As6 Cu1 Ga1 Mg1 Sn3 in P2₁, monoclinic (element: Sn) was studied in r2SCAN+rVV10, where its range of ¹¹⁹Sn Mössbauer isomer shifts across sites equals 0.01 mm/s and its ¹¹⁹Sn QS equals 1.55 mm/s.